Relaxed structures from a DFT study of interstitial H at the Ga core of the 90° Shockley partial in GaSb (F-43m)

They can include metastable forms and reference structures, such as a clean host or a free molecule. Learned potentials proposed many of the starting structures, and made any amorphous part.

The defect in the dipole's cell (Ga288HSb288, charge +3), relaxed in r2SCAN:
577
Lattice="21.2393 -21.3152 0.0118 23.7565 21.3152 -0.032 0 0 17.3492" pbc="T T T"
Ga 19.479 -13.751 0.008
Sb 11.881 -11.111 0.017
Sb 19.442 -11.089 0.008
Ga 21.949 -10.206 0.005
Sb 29.426 -7.56 -0.004
Sb 21.983 -7.547 0.009
Ga 9.304 -6.665 0.012
Ga 16.981 -6.662 0.002
Ga 24.49 -6.656 0.004
Ga 31.917 -6.698 0.019
Sb 31.965 -4.05 0.016
Sb 9.215 -3.993 0.017
Sb 17.111 -3.996 -0.002
Sb 24.61 -3.996 0.005
Ga 4.153 -3.11 0.007
Ga 19.665 -3.112 0.004
Ga 27.121 -3.098 -0.004
Sb 20.013 -0.463 0.003
Sb 3.829 -0.446 0.04
Sb 22.863 3.105 0.002
Sb 38.351 3.059 -0.001
Sb 15.55 3.318 0.02
Ga 25.39 4.012 -0.002
Ga 40.845 4.017 -0.018
Ga 18.054 4.086 0.018
Sb 33.098 6.594 0.02
Sb 18.086 6.712 0.014
Sb 25.504 6.667 -0.001
Ga 28.027 7.541 0.001
Ga 35.628 7.509 -0.01
Ga 13.144 7.589 -0.005
Ga 20.575 7.579 0.003
Sb 13.131 10.208 -0.006
Sb 20.584 10.222 0.003
Sb 28.064 10.204 -0.004
Ga 15.618 11.062 0.032
Ga 23.072 11.113 -0.008
Ga 30.581 11.078 0.008
Sb 23.029 13.768 -0.014
Sb 30.552 13.751 -0.009
Ga 18.059 14.579 -0.015
Ga 25.521 14.655 -0.018
Sb 25.414 17.313 -0.03
Ga 20.404 18.182 -0.023
Ga 8.597 0.513 0.057
Ga 33.076 3.901 0.067
Sb 15.586 13.693 0.07
Ga 34.466 -3.262 0.188
Ga 15.364 0.731 0.264
Sb 34.985 -0.683 0.693
H 13.758 0.643 0.791
Ga 12.289 0.697 1.718
Sb 37.624 -0.659 1.909
Sb 13.244 -3.904 2.046
Ga 13.173 -6.598 2.111
Sb 31.101 -0.501 2.122
Ga 26.283 0.459 2.094
Ga 42.525 0.473 2.114
Sb 11.865 3.264 2.102
Ga 7.013 4.079 2.136
Ga 9.403 7.626 2.121
Sb 21.656 17.29 2.142
Ga 24.124 18.195 2.134
Sb 23.798 20.855 2.118
Sb 18.391 -18.193 2.167
Ga 20.877 -17.291 2.169
Sb 20.751 -14.64 2.169
Sb 28.186 -14.604 2.153
Ga 15.655 -13.802 2.175
Ga 23.239 -13.751 2.166
Sb 15.65 -11.113 2.171
Sb 23.199 -11.098 2.168
Sb 30.624 -11.072 2.154
Ga 33.127 -10.27 2.169
Ga 10.621 -10.19 2.19
Ga 18.173 -10.215 2.179
Ga 25.686 -10.199 2.17
Sb 33.114 -7.649 2.169
Sb 10.632 -7.49 2.18
Sb 18.211 -7.54 2.188
Sb 25.713 -7.549 2.171
Ga 20.739 -6.662 2.179
Ga 28.206 -6.67 2.163
Sb 5.455 -3.977 2.185
Sb 20.866 -3.998 2.189
Sb 28.3 -4.016 2.165
Ga 38.004 -3.272 2.164
Ga 30.795 -3.156 2.188
Ga 15.867 -3.086 2.152
Ga 23.395 -3.095 2.171
Ga 7.959 -3.035 2.215
Sb 23.73 -0.447 2.154
Ga 5.085 0.467 2.219
Ga 18.947 0.457 2.217
Sb 4.591 3.105 2.159
Sb 19.172 3.11 2.19
Sb 26.641 3.103 2.154
Ga 36.935 3.852 2.161
Ga 21.672 4.011 2.177
Ga 29.212 3.962 2.16
Ga 14.321 4.163 2.182
Sb 29.297 6.635 2.161
Sb 36.885 6.56 2.151
Sb 21.775 6.663 2.172
Sb 14.36 6.772 2.184
Ga 31.842 7.49 2.202
Ga 16.861 7.574 2.185
Ga 24.274 7.565 2.168
Sb 16.861 10.203 2.194
Sb 24.309 10.223 2.164
Sb 31.867 10.185 2.175
Ga 19.339 11.094 2.172
Ga 26.814 11.111 2.162
Sb 19.295 13.738 2.168
Sb 26.788 13.775 2.155
Ga 21.769 14.638 2.156
Ga 29.295 14.67 2.161
Ga 35.59 -6.808 2.279
Sb 16.456 -0.469 2.3
Sb 34.289 3.003 2.289
Sb 35.56 -4.18 2.377
Sb 7.684 -0.361 2.373
Ga 33.547 0.44 2.611
Sb 12.722 -0.443 4.055
Sb 41.232 -0.465 4.219
Ga 29.868 0.444 4.243
Ga 38.655 0.45 4.187
Sb 22.123 -18.202 4.336
Ga 24.591 -17.295 4.339
Sb 16.969 -14.652 4.338
Sb 24.475 -14.649 4.336
Ga 19.478 -13.761 4.336
Ga 26.946 -13.751 4.335
Sb 19.445 -11.1 4.34
Sb 26.902 -11.111 4.335
Ga 14.393 -10.18 4.334
Ga 21.952 -10.214 4.338
Ga 29.379 -10.234 4.327
Sb 21.986 -7.556 4.342
Sb 29.378 -7.608 4.334
Sb 14.414 -7.485 4.319
Ga 31.879 -6.843 4.337
Ga 24.488 -6.657 4.338
Sb 31.88 -4.23 4.332
Sb 24.605 -4.002 4.337
Ga 4.106 -3.122 4.336
Ga 27.111 -3.109 4.331
Ga 12.051 -3.048 4.255
Sb 3.75 -0.462 4.308
Sb 27.378 -0.456 4.308
Ga 1.241 0.463 4.3
Sb 15.464 3.122 4.313
Sb 22.881 3.106 4.342
Sb 38.322 3.092 4.312
Sb 8.198 3.239 4.324
Ga 25.407 4.007 4.327
Ga 40.843 4.004 4.297
Ga 10.637 4.174 4.3
Sb 25.521 6.669 4.329
Sb 10.652 6.785 4.273
Ga 20.539 7.541 4.338
Ga 35.629 7.491 4.331
Ga 28.044 7.554 4.325
Sb 13.124 10.238 4.346
Sb 20.566 10.19 4.335
Sb 28.088 10.227 4.324
Ga 23.053 11.093 4.333
Ga 30.61 11.126 4.332
Sb 23.012 13.748 4.325
Sb 30.615 13.816 4.321
Ga 18.058 14.599 4.345
Ga 25.501 14.636 4.319
Sb 25.382 17.292 4.306
Ga 20.411 18.2 4.304
Sb 11.883 -11.124 4.351
Ga 16.958 -6.625 4.357
Ga 9.379 -6.531 4.352
Sb 39.219 -4.071 4.357
Sb 17.054 -3.949 4.379
Sb 9.393 -3.814 4.35
Ga 19.63 -3.091 4.356
Sb 20.008 -0.446 4.438
Ga 15.203 0.468 4.422
Ga 22.557 0.457 4.365
Sb 30.436 3.057 4.357
Ga 17.956 4.005 4.35
Sb 33.092 6.582 4.403
Sb 18.047 6.652 4.35
Ga 13.134 7.621 4.35
Ga 15.626 11.044 4.371
Sb 15.606 13.667 4.408
Ga 34.289 -3.288 4.543
Ga 33.058 3.888 4.465
Ga 8.805 0.677 4.649
Sb 33.799 -0.696 5.067
Ga 11.053 0.672 5.745
Sb 31.149 -0.673 6.261
Sb 37.672 -0.506 6.423
Ga 42.477 0.456 6.397
Sb 11.826 3.155 6.393
Sb 23.779 20.86 6.424
Sb 18.357 -18.206 6.503
Ga 20.85 -17.304 6.503
Sb 20.735 -14.65 6.509
Sb 28.181 -14.598 6.515
Ga 23.226 -13.761 6.506
Ga 15.703 -13.749 6.509
Sb 15.673 -11.077 6.5
Sb 23.186 -11.108 6.51
Sb 30.626 -11.078 6.494
Ga 10.621 -10.193 6.517
Ga 18.193 -10.201 6.509
Ga 25.673 -10.215 6.503
Ga 33.117 -10.239 6.525
Sb 25.694 -7.568 6.509
Sb 33.11 -7.617 6.532
Sb 10.631 -7.495 6.513
Sb 18.228 -7.537 6.511
Ga 20.752 -6.66 6.511
Ga 28.188 -6.709 6.508
Ga 13.163 -6.58 6.505
Sb 28.252 -4.067 6.508
Sb 5.415 -4.02 6.492
Sb 20.875 -4.001 6.514
Sb 13.215 -3.884 6.508
Ga 30.741 -3.272 6.481
Ga 37.965 -3.17 6.505
Ga 7.902 -3.065 6.489
Ga 23.404 -3.101 6.509
Sb 23.744 -0.453 6.53
Sb 7.314 -0.444 6.522
Ga 4.837 0.461 6.51
Ga 26.256 0.476 6.501
Sb 4.581 3.119 6.496
Sb 19.141 3.093 6.519
Sb 26.62 3.117 6.508
Ga 14.308 4.031 6.486
Ga 21.654 3.994 6.505
Ga 29.172 3.999 6.497
Ga 37.044 3.981 6.52
Ga 7.014 4.087 6.506
Sb 36.953 6.648 6.497
Sb 14.337 6.672 6.494
Sb 21.764 6.651 6.506
Sb 29.282 6.661 6.504
Ga 16.827 7.538 6.518
Ga 24.268 7.545 6.498
Ga 31.819 7.53 6.538
Ga 9.411 7.611 6.455
Sb 16.847 10.175 6.536
Sb 24.302 10.204 6.497
Sb 31.858 10.21 6.509
Ga 19.331 11.062 6.504
Ga 26.807 11.086 6.493
Sb 19.299 13.704 6.498
Sb 26.77 13.748 6.485
Ga 21.762 14.639 6.491
Ga 29.274 14.634 6.481
Sb 21.65 17.296 6.479
Ga 24.119 18.2 6.472
Ga 35.598 -6.797 6.581
Sb 35.569 -4.17 6.647
Ga 15.809 -3.021 6.564
Ga 18.699 0.456 6.594
Sb 34.524 3.056 6.632
Sb 16.097 -0.362 6.753
Ga 35.245 0.486 6.941
Sb 11.029 -0.424 8.224
Ga 30.141 0.448 8.543
Ga 38.906 0.432 8.545
Ga 10.668 4.128 8.55
Ga 11.696 -3.023 8.566
Sb 27.554 -0.459 8.597
Sb 41.39 -0.47 8.613
Ga 8.562 0.466 8.636
Sb 8.262 3.128 8.634
Sb 30.476 3.088 8.636
Sb 10.646 6.743 8.611
Sb 25.391 17.297 8.642
Sb 22.109 -18.205 8.673
Ga 24.577 -17.296 8.666
Sb 16.973 -14.642 8.681
Sb 24.478 -14.645 8.675
Ga 19.479 -13.751 8.682
Ga 26.94 -13.709 8.667
Sb 11.882 -11.111 8.69
Sb 19.442 -11.09 8.682
Sb 26.916 -11.071 8.675
Ga 14.4 -10.201 8.674
Ga 21.949 -10.206 8.68
Ga 29.408 -10.204 8.667
Sb 29.426 -7.561 8.678
Sb 14.439 -7.517 8.656
Sb 21.983 -7.547 8.684
Ga 9.296 -6.657 8.676
Ga 16.978 -6.652 8.683
Ga 24.49 -6.656 8.68
Ga 31.917 -6.698 8.693
Sb 31.967 -4.05 8.691
Sb 39.208 -4.101 8.651
Sb 9.204 -3.989 8.66
Sb 17.095 -3.987 8.685
Sb 24.61 -3.997 8.681
Ga 4.125 -3.128 8.668
Ga 19.649 -3.109 8.687
Ga 27.121 -3.098 8.672
Sb 3.704 -0.473 8.688
Sb 19.988 -0.461 8.707
Ga 1.179 0.451 8.668
Ga 22.513 0.458 8.676
Sb 22.857 3.101 8.681
Sb 38.351 3.057 8.674
Sb 15.529 3.236 8.683
Ga 33.077 3.902 8.741
Ga 25.385 4.008 8.675
Ga 40.845 4.014 8.657
Ga 18.012 4.063 8.682
Sb 33.099 6.594 8.694
Sb 18.071 6.692 8.685
Sb 25.501 6.663 8.674
Ga 28.024 7.537 8.675
Ga 35.629 7.508 8.664
Ga 13.134 7.578 8.651
Ga 20.558 7.567 8.674
Sb 13.127 10.198 8.66
Sb 20.575 10.211 8.677
Sb 28.06 10.2 8.668
Ga 15.614 11.056 8.702
Ga 23.062 11.102 8.665
Ga 30.578 11.075 8.68
Sb 15.585 13.689 8.743
Sb 30.547 13.745 8.658
Sb 23.016 13.756 8.66
Ga 18.057 14.576 8.658
Ga 25.506 14.64 8.653
Ga 20.403 18.181 8.651
Ga 34.468 -3.261 8.862
Ga 14.968 0.676 9.013
Sb 34.99 -0.683 9.367
Ga 12.645 0.735 9.944
Sb 37.629 -0.66 10.586
Sb 13.201 -3.846 10.706
Sb 11.909 3.2 10.667
Sb 18.386 -18.196 10.846
Ga 20.871 -17.291 10.846
Sb 20.747 -14.641 10.846
Sb 28.182 -14.609 10.821
Ga 23.235 -13.75 10.841
Sb 15.65 -11.114 10.846
Sb 23.197 -11.097 10.844
Sb 30.629 -11.1 10.831
Ga 33.125 -10.277 10.836
Ga 25.684 -10.199 10.846
Sb 33.113 -7.655 10.842
Sb 10.631 -7.488 10.841
Sb 25.713 -7.55 10.847
Ga 28.207 -6.67 10.841
Ga 13.16 -6.553 10.785
Sb 5.414 -4.018 10.85
Sb 28.302 -4.016 10.84
Ga 38.005 -3.274 10.84
Ga 15.836 -3.06 10.832
Ga 23.395 -3.097 10.846
Sb 7.482 -0.478 10.833
Sb 31.105 -0.502 10.796
Sb 23.736 -0.449 10.827
Ga 4.923 0.46 10.842
Ga 26.287 0.46 10.768
Ga 42.51 0.469 10.805
Sb 4.582 3.111 10.825
Sb 26.641 3.104 10.829
Ga 36.935 3.851 10.836
Ga 29.213 3.962 10.834
Ga 7.013 4.073 10.757
Ga 14.318 4.191 10.804
Sb 29.297 6.635 10.834
Sb 36.885 6.559 10.826
Sb 21.764 6.655 10.844
Sb 14.363 6.789 10.844
Ga 9.415 7.588 10.783
Ga 24.265 7.555 10.841
Sb 24.299 10.212 10.838
Sb 31.866 10.185 10.846
Ga 19.339 11.094 10.846
Ga 26.804 11.094 10.834
Sb 19.293 13.737 10.842
Sb 26.769 13.754 10.826
Ga 21.766 14.635 10.831
Ga 29.275 14.635 10.828
Sb 21.651 17.286 10.819
Ga 24.118 18.19 10.812
Sb 23.776 20.849 10.817
Ga 15.655 -13.804 10.851
Ga 10.621 -10.188 10.86
Ga 18.173 -10.217 10.853
Sb 18.212 -7.543 10.861
Ga 20.74 -6.665 10.855
Sb 20.866 -4.002 10.862
Ga 30.797 -3.157 10.862
Ga 7.927 -3.137 10.867
Sb 16.352 -0.437 10.949
Ga 18.868 0.459 10.906
Sb 19.15 3.106 10.856
Ga 21.654 4.003 10.851
Ga 31.842 7.49 10.876
Ga 16.863 7.581 10.853
Sb 16.861 10.206 10.865
Ga 35.589 -6.812 10.952
Sb 34.29 3.004 10.964
Sb 35.56 -4.183 11.051
Ga 33.551 0.44 11.284
Sb 12.438 -0.347 12.578
Ga 12.012 -2.993 12.93
Sb 41.227 -0.468 12.91
Ga 29.873 0.445 12.915
Ga 38.651 0.448 12.869
Ga 10.743 4.078 12.873
Sb 10.657 6.716 12.942
Sb 22.125 -18.203 13.013
Ga 24.591 -17.293 13.008
Sb 16.969 -14.655 13.013
Sb 24.474 -14.649 13.011
Ga 19.477 -13.763 13.013
Ga 26.946 -13.756 13.003
Sb 11.881 -11.122 13.023
Sb 19.445 -11.102 13.015
Sb 26.904 -11.114 13.009
Ga 14.389 -10.174 13.003
Ga 21.951 -10.217 13.014
Ga 29.385 -10.246 12.997
Sb 21.988 -7.559 13.016
Sb 29.38 -7.617 13.007
Sb 14.409 -7.476 12.98
Ga 31.88 -6.847 13.011
Ga 24.489 -6.658 13.013
Ga 9.371 -6.563 13.015
Ga 16.958 -6.628 13.027
Sb 31.88 -4.233 13.006
Sb 39.218 -4.074 13.034
Sb 17.05 -3.955 13.034
Sb 24.609 -4.004 13.009
Sb 9.385 -3.849 13.004
Ga 4.108 -3.141 13.013
Ga 19.627 -3.096 13.027
Ga 27.114 -3.107 13.005
Sb 3.746 -0.479 13.005
Sb 27.384 -0.455 12.979
Ga 1.235 0.461 12.994
Ga 22.558 0.456 13.03
Ga 8.206 0.691 13.031
Sb 15.436 3.129 12.956
Sb 22.876 3.105 13.012
Sb 30.437 3.058 13.031
Sb 38.32 3.091 12.989
Sb 8.233 3.285 12.977
Ga 17.944 3.999 13.018
Ga 25.404 4.005 13.001
Ga 40.841 4.002 12.975
Sb 18.042 6.65 13.02
Sb 25.517 6.667 13.002
Ga 20.536 7.538 13.011
Ga 28.041 7.55 12.999
Ga 35.629 7.492 13.005
Ga 13.128 7.613 13.009
Sb 13.115 10.232 13.018
Sb 20.564 10.188 13.009
Sb 28.083 10.221 12.998
Ga 15.622 11.037 13.042
Ga 23.051 11.09 13.007
Ga 30.606 11.115 13.006
Sb 23.01 13.745 13.001
Sb 30.604 13.803 12.991
Ga 18.055 14.596 13.02
Ga 25.499 14.63 12.994
Sb 25.379 17.286 12.984
Ga 20.41 18.197 12.983
Sb 20.008 -0.451 13.087
Ga 15.039 0.48 13.054
Ga 33.059 3.889 13.139
Sb 33.092 6.583 13.077
Sb 15.603 13.661 13.082
Ga 34.289 -3.29 13.217
Sb 33.8 -0.698 13.741
Sb 31.149 -0.674 14.935
Ga 11.789 0.732 14.867
Sb 37.665 -0.508 15.101
Ga 42.486 0.457 15.084
Sb 11.883 3.312 15.125
Ga 14.393 4.114 15.139
Ga 9.425 7.588 15.12
Sb 23.796 20.863 15.123
Sb 18.361 -18.205 15.18
Ga 20.855 -17.304 15.181
Sb 20.736 -14.65 15.185
Sb 28.188 -14.597 15.185
Ga 23.227 -13.763 15.184
Ga 15.702 -13.75 15.181
Sb 15.673 -11.078 15.167
Sb 23.187 -11.109 15.186
Sb 30.634 -11.095 15.161
Ga 10.621 -10.196 15.192
Ga 18.193 -10.204 15.182
Ga 25.674 -10.217 15.176
Ga 33.12 -10.243 15.201
Sb 25.695 -7.57 15.182
Sb 33.11 -7.621 15.207
Sb 10.628 -7.497 15.188
Sb 18.23 -7.541 15.179
Ga 20.754 -6.663 15.183
Ga 28.188 -6.709 15.178
Ga 13.161 -6.586 15.169
Sb 28.252 -4.068 15.18
Sb 5.426 -4.019 15.175
Sb 20.881 -4.006 15.18
Sb 13.213 -3.884 15.153
Ga 30.741 -3.273 15.155
Ga 37.963 -3.171 15.181
Ga 7.941 -3.138 15.155
Ga 15.814 -3.053 15.227
Ga 23.409 -3.101 15.18
Sb 7.462 -0.477 15.236
Sb 23.754 -0.455 15.193
Ga 4.917 0.466 15.161
Ga 18.726 0.459 15.234
Ga 26.263 0.477 15.17
Sb 4.597 3.117 15.161
Sb 19.139 3.099 15.188
Sb 26.621 3.118 15.18
Ga 21.656 3.997 15.178
Ga 29.173 3.999 15.17
Ga 37.041 3.982 15.196
Ga 7.026 4.087 15.196
Sb 36.951 6.649 15.172
Sb 14.359 6.736 15.171
Sb 21.766 6.655 15.179
Sb 29.282 6.661 15.178
Ga 24.271 7.548 15.172
Ga 31.819 7.529 15.213
Ga 16.857 7.567 15.191
Sb 16.857 10.197 15.212
Sb 24.305 10.207 15.172
Sb 31.858 10.21 15.185
Ga 19.342 11.074 15.178
Ga 26.811 11.089 15.168
Sb 19.305 13.714 15.174
Sb 26.775 13.752 15.161
Ga 21.768 14.646 15.167
Ga 29.283 14.63 15.158
Sb 21.658 17.301 15.157
Ga 24.128 18.203 15.153
Ga 35.598 -6.8 15.256
Sb 35.567 -4.172 15.323
Sb 16.117 -0.387 15.314
Sb 34.522 3.057 15.307
Ga 35.239 0.486 15.617
Sb 11.07 -0.502 17.083
Ga 30.139 0.447 17.218
Ga 38.902 0.434 17.219
Sb 22.125 -18.206 17.345
Ga 24.595 -17.303 17.35
Sb 24.486 -14.65 17.348
Ga 26.947 -13.712 17.349
Sb 26.919 -11.073 17.346
Ga 14.402 -10.21 17.342
Ga 29.409 -10.202 17.331
Sb 14.442 -7.528 17.318
Sb 39.209 -4.099 17.326
Ga 11.746 -3.133 17.269
Sb 27.552 -0.459 17.272
Sb 41.385 -0.47 17.288
Ga 1.26 0.456 17.34
Ga 22.532 0.461 17.336
Sb 30.475 3.087 17.31
Sb 8.269 3.159 17.335
Ga 10.668 4.167 17.309
Sb 10.649 6.775 17.305
Sb 16.972 -14.64 17.354
